First-principles data

crystal & symmetry & functional & remark & mean electron mass [electron masses] \\
\hline
C14H14Cl2ZnN2O & P-1 & LDA & doubtful & 5.42 \\